At the Boltzmann equation in r2SCAN, with Ga's mass set to 206 level, CuGaSiSe4 [I-4, No. 82] (temperature: 300, mass of: Ga, mass: 206.0) shows an orientation-averaged phonon thermal conductivity at 300 K from the Boltzmann transport equation using r²SCAN and a modified mass for one element of 6.12 W/m·K, a lattice thermal conductivity along the most conductive direction at 300 K (BTE, r2SCAN, atomic mass of one element changed) of 7.23 W/m·K, a lowest directional κ_L at 300 K (r2SCAN, phonon BTE, mass of one element altered) of 5.56 W/m·K, a ratio of maximum to minimum directional lattice thermal conductivity at 300 K from the Boltzmann transport equation with r2SCAN and an altered atomic mass for one element of 1.30, a κ_lat (avg., isotopically pure, 300 K, r2SCAN-BTE, mass of one element modified) of 6.23 W/m·K and a mean relative phonon linewidth at 300 K (BTE, r2SCAN, one element's mass changed) of 1.74 %.
According to Boltzmann equation in r2SCAN, with Cd's mass set to 65.4, ordered Cd0.2Zn0.8Te [I-4, No. 82] (temperature: 300, mass of: Cd, mass: 65.4) has an orientation-averaged phonon thermal conductivity at 300 K from the Boltzmann transport equation using r²SCAN and a modified mass for one element of 12.00 W/m·K, a lattice thermal conductivity along the most conductive direction at 300 K (BTE, r2SCAN, atomic mass of one element changed) of 12.19 W/m·K, a lowest directional κ_L at 300 K (r2SCAN, phonon BTE, mass of one element altered) of 11.62 W/m·K, a ratio of maximum to minimum directional lattice thermal conductivity at 300 K from the Boltzmann transport equation with r2SCAN and an altered atomic mass for one element of 1.05, a κ_lat (avg., isotopically pure, 300 K, r2SCAN-BTE, mass of one element modified) of 12.28 W/m·K and a mean relative phonon linewidth at 300 K (BTE, r2SCAN, one element's mass changed) of 1.10 %.
At the Boltzmann equation in r2SCAN, with Sn's mass set to 28.1 level, Cu3Ga3SnSe8 [P-4, No. 81] (temperature: 300, mass of: Sn, mass: 28.1) shows an orientation-averaged phonon thermal conductivity at 300 K from the Boltzmann transport equation using r²SCAN and a modified mass for one element of 5.22 W/m·K, a lattice thermal conductivity along the most conductive direction at 300 K (BTE, r2SCAN, atomic mass of one element changed) of 5.42 W/m·K, a lowest directional κ_L at 300 K (r2SCAN, phonon BTE, mass of one element altered) of 4.83 W/m·K, a ratio of maximum to minimum directional lattice thermal conductivity at 300 K from the Boltzmann transport equation with r2SCAN and an altered atomic mass for one element of 1.12, a κ_lat (avg., isotopically pure, 300 K, r2SCAN-BTE, mass of one element modified) of 5.29 W/m·K and a mean relative phonon linewidth at 300 K (BTE, r2SCAN, one element's mass changed) of 1.54 %.
According to Boltzmann equation in r2SCAN, with Cu's mass set to 27, chalcopyrite CuAlS2 [I-42d, No. 122] (temperature: 300, mass of: Cu, mass: 27.0) has an orientation-averaged phonon thermal conductivity at 300 K from the Boltzmann transport equation using r²SCAN and a modified mass for one element of 12.91 W/m·K, a lattice thermal conductivity along the most conductive direction at 300 K (BTE, r2SCAN, atomic mass of one element changed) of 13.44 W/m·K, a lowest directional κ_L at 300 K (r2SCAN, phonon BTE, mass of one element altered) of 12.64 W/m·K, a ratio of maximum to minimum directional lattice thermal conductivity at 300 K from the Boltzmann transport equation with r2SCAN and an altered atomic mass for one element of 1.06, a κ_lat (avg., isotopically pure, 300 K, r2SCAN-BTE, mass of one element modified) of 12.95 W/m·K and a mean relative phonon linewidth at 300 K (BTE, r2SCAN, one element's mass changed) of 1.84 %.
At the Boltzmann equation in r2SCAN, with Mg's mass set to 112.4 level, chalcopyrite MgSnAs2 [I-42d] (temperature: 300, mass of: Mg, mass: 112.4) shows an orientation-averaged phonon thermal conductivity at 300 K from the Boltzmann transport equation using r²SCAN and a modified mass for one element of 12.34 W/m·K, a lattice thermal conductivity along the most conductive direction at 300 K (BTE, r2SCAN, atomic mass of one element changed) of 13.05 W/m·K, a lowest directional κ_L at 300 K (r2SCAN, phonon BTE, mass of one element altered) of 11.98 W/m·K, a ratio of maximum to minimum directional lattice thermal conductivity at 300 K from the Boltzmann transport equation with r2SCAN and an altered atomic mass for one element of 1.09, a κ_lat (avg., isotopically pure, 300 K, r2SCAN-BTE, mass of one element modified) of 12.69 W/m·K and a mean relative phonon linewidth at 300 K (BTE, r2SCAN, one element's mass changed) of 0.97 %.
At the Boltzmann equation in r2SCAN, with Mg's mass set to 65.4 level, MgBe2Te3 [Cc, No. 9] (temperature: 300, mass of: Mg, mass: 65.4) shows an orientation-averaged phonon thermal conductivity at 300 K from the Boltzmann transport equation using r²SCAN and a modified mass for one element of 10.77 W/m·K, a lattice thermal conductivity along the most conductive direction at 300 K (BTE, r2SCAN, atomic mass of one element changed) of 11.13 W/m·K, a lowest directional κ_L at 300 K (r2SCAN, phonon BTE, mass of one element altered) of 10.34 W/m·K, a ratio of maximum to minimum directional lattice thermal conductivity at 300 K from the Boltzmann transport equation with r2SCAN and an altered atomic mass for one element of 1.08, a κ_lat (avg., isotopically pure, 300 K, r2SCAN-BTE, mass of one element modified) of 11.31 W/m·K and a mean relative phonon linewidth at 300 K (BTE, r2SCAN, one element's mass changed) of 0.67 %.
At the Boltzmann equation in r2SCAN+rVV10, with Cd's mass set to 9 level, CdBe4Te5 [I-4, No. 82] (temperature: 300, mass of: Cd, mass: 9.0) shows an orientation-averaged phonon thermal conductivity at 300 K from the Boltzmann transport equation using r²SCAN and a modified mass for one element of 24.08 W/m·K, a lattice thermal conductivity along the most conductive direction at 300 K (BTE, r2SCAN, atomic mass of one element changed) of 24.10 W/m·K, a lowest directional κ_L at 300 K (r2SCAN, phonon BTE, mass of one element altered) of 24.03 W/m·K, a ratio of maximum to minimum directional lattice thermal conductivity at 300 K from the Boltzmann transport equation with r2SCAN and an altered atomic mass for one element of 1.00, a κ_lat (avg., isotopically pure, 300 K, r2SCAN-BTE, mass of one element modified) of 30.97 W/m·K and a mean relative phonon linewidth at 300 K (BTE, r2SCAN, one element's mass changed) of 0.49 %.
According to Boltzmann equation in r2SCAN+rVV10, with As's mass set to 118.7, chalcopyrite BeSnAs2 (temperature: 300, mass of: As, mass: 118.7) has an orientation-averaged phonon thermal conductivity at 300 K from the Boltzmann transport equation using r²SCAN and a modified mass for one element of 23.58 W/m·K, a lattice thermal conductivity along the most conductive direction at 300 K (BTE, r2SCAN, atomic mass of one element changed) of 24.64 W/m·K, a lowest directional κ_L at 300 K (r2SCAN, phonon BTE, mass of one element altered) of 21.45 W/m·K, a ratio of maximum to minimum directional lattice thermal conductivity at 300 K from the Boltzmann transport equation with r2SCAN and an altered atomic mass for one element of 1.15, a κ_lat (avg., isotopically pure, 300 K, r2SCAN-BTE, mass of one element modified) of 24.24 W/m·K and a mean relative phonon linewidth at 300 K (BTE, r2SCAN, one element's mass changed) of 0.36 %.
At the Boltzmann equation in r2SCAN, with Cd's mass set to 200.6 level, Mg14CdZnO16 [P4/mmm] (temperature: 300, grain: 20, mass of: Cd, mass: 200.6) shows an orientation-averaged phonon thermal conductivity at 300 K from the Boltzmann transport equation using r²SCAN and a modified mass for one element of 12.89 W/m·K, a lattice thermal conductivity along the most conductive direction at 300 K (BTE, r2SCAN, atomic mass of one element changed) of 13.68 W/m·K, a lowest directional κ_L at 300 K (r2SCAN, phonon BTE, mass of one element altered) of 12.49 W/m·K, a ratio of maximum to minimum directional lattice thermal conductivity at 300 K from the Boltzmann transport equation with r2SCAN and an altered atomic mass for one element of 1.10, a κ_lat (avg., isotopically pure, 300 K, r2SCAN-BTE, mass of one element modified) of 13.39 W/m·K and a mean relative phonon linewidth at 300 K (BTE, r2SCAN, one element's mass changed) of 1.39 %.
At the Boltzmann equation in r2SCAN, with Ba's mass set to 226 level, Ba2Sc2O5 [Pbam, No. 55] (temperature: 300, mass of: Ba, mass: 226.0) shows an orientation-averaged phonon thermal conductivity at 300 K from the Boltzmann transport equation using r²SCAN and a modified mass for one element of 4.29 W/m·K, a lattice thermal conductivity along the most conductive direction at 300 K (BTE, r2SCAN, atomic mass of one element changed) of 4.95 W/m·K, a lowest directional κ_L at 300 K (r2SCAN, phonon BTE, mass of one element altered) of 3.87 W/m·K, a ratio of maximum to minimum directional lattice thermal conductivity at 300 K from the Boltzmann transport equation with r2SCAN and an altered atomic mass for one element of 1.28, a κ_lat (avg., isotopically pure, 300 K, r2SCAN-BTE, mass of one element modified) of 4.30 W/m·K and a mean relative phonon linewidth at 300 K (BTE, r2SCAN, one element's mass changed) of 2.52 %.
At the Boltzmann equation in r2SCAN, with Ba's mass set to 87.6 level, BaZn2BeO4 [I-42m, No. 121] (temperature: 300, grain: 20, mass of: Ba, mass: 87.6) shows an orientation-averaged phonon thermal conductivity at 300 K from the Boltzmann transport equation using r²SCAN and a modified mass for one element of 5.05 W/m·K, a lattice thermal conductivity along the most conductive direction at 300 K (BTE, r2SCAN, atomic mass of one element changed) of 5.52 W/m·K, a lowest directional κ_L at 300 K (r2SCAN, phonon BTE, mass of one element altered) of 4.11 W/m·K, a ratio of maximum to minimum directional lattice thermal conductivity at 300 K from the Boltzmann transport equation with r2SCAN and an altered atomic mass for one element of 1.34, a κ_lat (avg., isotopically pure, 300 K, r2SCAN-BTE, mass of one element modified) of 5.10 W/m·K and a mean relative phonon linewidth at 300 K (BTE, r2SCAN, one element's mass changed) of 2.99 %.
At the Boltzmann equation in r2SCAN+rVV10, with Sn's mass set to 207.2 level, CdZnSn2As4 [I-4, No. 82] (temperature: 300, mass of: Sn, mass: 207.2) shows an orientation-averaged phonon thermal conductivity at 300 K from the Boltzmann transport equation using r²SCAN and a modified mass for one element of 12.34 W/m·K, a lattice thermal conductivity along the most conductive direction at 300 K (BTE, r2SCAN, atomic mass of one element changed) of 12.39 W/m·K, a lowest directional κ_L at 300 K (r2SCAN, phonon BTE, mass of one element altered) of 12.23 W/m·K, a ratio of maximum to minimum directional lattice thermal conductivity at 300 K from the Boltzmann transport equation with r2SCAN and an altered atomic mass for one element of 1.01, a κ_lat (avg., isotopically pure, 300 K, r2SCAN-BTE, mass of one element modified) of 12.85 W/m·K and a mean relative phonon linewidth at 300 K (BTE, r2SCAN, one element's mass changed) of 0.90 %.
At the Boltzmann equation in r2SCAN, with Cu's mass set to 28 level, CuAlTe2 [I-42d] (temperature: 300, mass of: Cu, mass: 28.0) shows an orientation-averaged phonon thermal conductivity at 300 K from the Boltzmann transport equation using r²SCAN and a modified mass for one element of 25.28 W/m·K, a lattice thermal conductivity along the most conductive direction at 300 K (BTE, r2SCAN, atomic mass of one element changed) of 25.70 W/m·K, a lowest directional κ_L at 300 K (r2SCAN, phonon BTE, mass of one element altered) of 24.46 W/m·K, a ratio of maximum to minimum directional lattice thermal conductivity at 300 K from the Boltzmann transport equation with r2SCAN and an altered atomic mass for one element of 1.05, a κ_lat (avg., isotopically pure, 300 K, r2SCAN-BTE, mass of one element modified) of 26.48 W/m·K and a mean relative phonon linewidth at 300 K (BTE, r2SCAN, one element's mass changed) of 1.40 %.
At the Boltzmann equation in r2SCAN+rVV10, with Li's mass set to 107.9 level, LiAlTe2 [I-42d] (temperature: 300, mass of: Li, mass: 107.9) shows an orientation-averaged phonon thermal conductivity at 300 K from the Boltzmann transport equation using r²SCAN and a modified mass for one element of 2.78 W/m·K, a lattice thermal conductivity along the most conductive direction at 300 K (BTE, r2SCAN, atomic mass of one element changed) of 3.03 W/m·K, a lowest directional κ_L at 300 K (r2SCAN, phonon BTE, mass of one element altered) of 2.65 W/m·K, a ratio of maximum to minimum directional lattice thermal conductivity at 300 K from the Boltzmann transport equation with r2SCAN and an altered atomic mass for one element of 1.14, a κ_lat (avg., isotopically pure, 300 K, r2SCAN-BTE, mass of one element modified) of 2.83 W/m·K and a mean relative phonon linewidth at 300 K (BTE, r2SCAN, one element's mass changed) of 1.47 %.
At the Boltzmann equation in r2SCAN, with Pt's mass set to 106.4 level, fluorite-type PtGa2 [Fm-3m] (temperature: 300, mass of: Pt, mass: 106.4) (remark: without scattering by electrons; metallic, and in good metals electrons carry most of the heat; the lattice part leaves out scattering by electrons, so may be too high) shows an orientation-averaged phonon thermal conductivity at 300 K from the Boltzmann transport equation using r²SCAN and a modified mass for one element of 4.91 W/m·K, a lattice thermal conductivity along the most conductive direction at 300 K (BTE, r2SCAN, atomic mass of one element changed) of 4.91 W/m·K, a lowest directional κ_L at 300 K (r2SCAN, phonon BTE, mass of one element altered) of 4.91 W/m·K, a ratio of maximum to minimum directional lattice thermal conductivity at 300 K from the Boltzmann transport equation with r2SCAN and an altered atomic mass for one element of 1.00, a κ_lat (avg., isotopically pure, 300 K, r2SCAN-BTE, mass of one element modified) of 4.93 W/m·K and a BTE-calculated LTC along the a axis at 300 K using r2SCAN with one element assigned a different mass of 4.91 W/m·K.
At the Boltzmann equation in r2SCAN, with Mg's mass set to 112.4 level, Mg2Si2AsP3 [C2, No. 5] (temperature: 300, mass of: Mg, mass: 112.4) shows an orientation-averaged phonon thermal conductivity at 300 K from the Boltzmann transport equation using r²SCAN and a modified mass for one element of 11.95 W/m·K, a lattice thermal conductivity along the most conductive direction at 300 K (BTE, r2SCAN, atomic mass of one element changed) of 12.45 W/m·K, a lowest directional κ_L at 300 K (r2SCAN, phonon BTE, mass of one element altered) of 11.54 W/m·K, a ratio of maximum to minimum directional lattice thermal conductivity at 300 K from the Boltzmann transport equation with r2SCAN and an altered atomic mass for one element of 1.08, a κ_lat (avg., isotopically pure, 300 K, r2SCAN-BTE, mass of one element modified) of 12.81 W/m·K and a mean relative phonon linewidth at 300 K (BTE, r2SCAN, one element's mass changed) of 0.72 %.
At the Boltzmann equation in r2SCAN, with S's mass set to 79 level, Mg3Se2S [P-3m1, No. 164] (temperature: 300, mass of: S, mass: 79.0) shows an orientation-averaged phonon thermal conductivity at 300 K from the Boltzmann transport equation using r²SCAN and a modified mass for one element of 6.23 W/m·K, a lattice thermal conductivity along the most conductive direction at 300 K (BTE, r2SCAN, atomic mass of one element changed) of 6.87 W/m·K, a lowest directional κ_L at 300 K (r2SCAN, phonon BTE, mass of one element altered) of 5.91 W/m·K, a ratio of maximum to minimum directional lattice thermal conductivity at 300 K from the Boltzmann transport equation with r2SCAN and an altered atomic mass for one element of 1.16, a κ_lat (avg., isotopically pure, 300 K, r2SCAN-BTE, mass of one element modified) of 6.38 W/m·K and a mean relative phonon linewidth at 300 K (BTE, r2SCAN, one element's mass changed) of 3.23 %.
According to Boltzmann equation in r2SCAN, with Sb's mass set to 180.9, CrSbO4 [I41md, No. 109] (temperature: 300, mass of: Sb, mass: 180.9) (remark: without scattering by spins) has an orientation-averaged phonon thermal conductivity at 300 K from the Boltzmann transport equation using r²SCAN and a modified mass for one element of 34.82 W/m·K, a lattice thermal conductivity along the most conductive direction at 300 K (BTE, r2SCAN, atomic mass of one element changed) of 40.41 W/m·K, a lowest directional κ_L at 300 K (r2SCAN, phonon BTE, mass of one element altered) of 32.03 W/m·K, a ratio of maximum to minimum directional lattice thermal conductivity at 300 K from the Boltzmann transport equation with r2SCAN and an altered atomic mass for one element of 1.26, a κ_lat (avg., isotopically pure, 300 K, r2SCAN-BTE, mass of one element modified) of 35.30 W/m·K and a BTE-calculated LTC along the a axis at 300 K using r2SCAN with one element assigned a different mass of 32.03 W/m·K.
At the Boltzmann equation in r2SCAN, with Mg's mass set to 112.4 level, MgBe2Se3 [Cc, No. 9] (temperature: 300, grain: 20, mass of: Mg, mass: 112.4) shows an orientation-averaged phonon thermal conductivity at 300 K from the Boltzmann transport equation using r²SCAN and a modified mass for one element of 9.96 W/m·K, a lattice thermal conductivity along the most conductive direction at 300 K (BTE, r2SCAN, atomic mass of one element changed) of 10.18 W/m·K, a lowest directional κ_L at 300 K (r2SCAN, phonon BTE, mass of one element altered) of 9.77 W/m·K, a ratio of maximum to minimum directional lattice thermal conductivity at 300 K from the Boltzmann transport equation with r2SCAN and an altered atomic mass for one element of 1.04, a κ_lat (avg., isotopically pure, 300 K, r2SCAN-BTE, mass of one element modified) of 10.62 W/m·K and a mean relative phonon linewidth at 300 K (BTE, r2SCAN, one element's mass changed) of 0.70 %.
At the Boltzmann equation in r2SCAN, with Se's mass set to 32.1 level, La4O4SeS2 [Amm2] (temperature: 300, mass of: Se, mass: 32.1) shows an orientation-averaged phonon thermal conductivity at 300 K from the Boltzmann transport equation using r²SCAN and a modified mass for one element of 6.57 W/m·K, a lattice thermal conductivity along the most conductive direction at 300 K (BTE, r2SCAN, atomic mass of one element changed) of 8.57 W/m·K, a lowest directional κ_L at 300 K (r2SCAN, phonon BTE, mass of one element altered) of 4.21 W/m·K, a ratio of maximum to minimum directional lattice thermal conductivity at 300 K from the Boltzmann transport equation with r2SCAN and an altered atomic mass for one element of 2.04, a κ_lat (avg., isotopically pure, 300 K, r2SCAN-BTE, mass of one element modified) of 6.59 W/m·K and a mean relative phonon linewidth at 300 K (BTE, r2SCAN, one element's mass changed) of 1.71 %.
According to Boltzmann equation in r2SCAN, with Hg's mass set to 24.3, Mg2HgTe3 [Imm2] (temperature: 300, mass of: Hg, mass: 24.3) has an orientation-averaged phonon thermal conductivity at 300 K from the Boltzmann transport equation using r²SCAN and a modified mass for one element of 4.96 W/m·K, a lattice thermal conductivity along the most conductive direction at 300 K (BTE, r2SCAN, atomic mass of one element changed) of 5.14 W/m·K, a lowest directional κ_L at 300 K (r2SCAN, phonon BTE, mass of one element altered) of 4.73 W/m·K, a ratio of maximum to minimum directional lattice thermal conductivity at 300 K from the Boltzmann transport equation with r2SCAN and an altered atomic mass for one element of 1.09, a κ_lat (avg., isotopically pure, 300 K, r2SCAN-BTE, mass of one element modified) of 5.04 W/m·K and a mean relative phonon linewidth at 300 K (BTE, r2SCAN, one element's mass changed) of 2.70 %.
According to Boltzmann equation in r2SCAN, with Ga's mass set to 27, calcite-type GaBO3 [R-3c] (temperature: 300, mass of: Ga, mass: 27.0) has an orientation-averaged phonon thermal conductivity at 300 K from the Boltzmann transport equation using r²SCAN and a modified mass for one element of 28.08 W/m·K, a lattice thermal conductivity along the most conductive direction at 300 K (BTE, r2SCAN, atomic mass of one element changed) of 28.49 W/m·K, a lowest directional κ_L at 300 K (r2SCAN, phonon BTE, mass of one element altered) of 27.87 W/m·K, a ratio of maximum to minimum directional lattice thermal conductivity at 300 K from the Boltzmann transport equation with r2SCAN and an altered atomic mass for one element of 1.02, a κ_lat (avg., isotopically pure, 300 K, r2SCAN-BTE, mass of one element modified) of 28.59 W/m·K and a mean relative phonon linewidth at 300 K (BTE, r2SCAN, one element's mass changed) of 0.78 %.
At the Boltzmann equation in r2SCAN+rVV10, with V's mass set to 180.9 level, Cu3VTe2Se2 [Cmm2, No. 35] (temperature: 300, mass of: V, mass: 180.9) shows an orientation-averaged phonon thermal conductivity at 300 K from the Boltzmann transport equation using r²SCAN and a modified mass for one element of 5.85 W/m·K, a lattice thermal conductivity along the most conductive direction at 300 K (BTE, r2SCAN, atomic mass of one element changed) of 6.24 W/m·K, a lowest directional κ_L at 300 K (r2SCAN, phonon BTE, mass of one element altered) of 5.50 W/m·K, a ratio of maximum to minimum directional lattice thermal conductivity at 300 K from the Boltzmann transport equation with r2SCAN and an altered atomic mass for one element of 1.13, a κ_lat (avg., isotopically pure, 300 K, r2SCAN-BTE, mass of one element modified) of 5.92 W/m·K and a mean relative phonon linewidth at 300 K (BTE, r2SCAN, one element's mass changed) of 1.14 %.
According to Boltzmann equation in r2SCAN, with Mg's mass set to 200.6, MgHgTe2 [R3m] (temperature: 300, mass of: Mg, mass: 200.6) has an orientation-averaged phonon thermal conductivity at 300 K from the Boltzmann transport equation using r²SCAN and a modified mass for one element of 1.72 W/m·K, a lattice thermal conductivity along the most conductive direction at 300 K (BTE, r2SCAN, atomic mass of one element changed) of 1.77 W/m·K, a lowest directional κ_L at 300 K (r2SCAN, phonon BTE, mass of one element altered) of 1.62 W/m·K, a ratio of maximum to minimum directional lattice thermal conductivity at 300 K from the Boltzmann transport equation with r2SCAN and an altered atomic mass for one element of 1.09, a κ_lat (avg., isotopically pure, 300 K, r2SCAN-BTE, mass of one element modified) of 1.75 W/m·K and a mean relative phonon linewidth at 300 K (BTE, r2SCAN, one element's mass changed) of 4.33 %.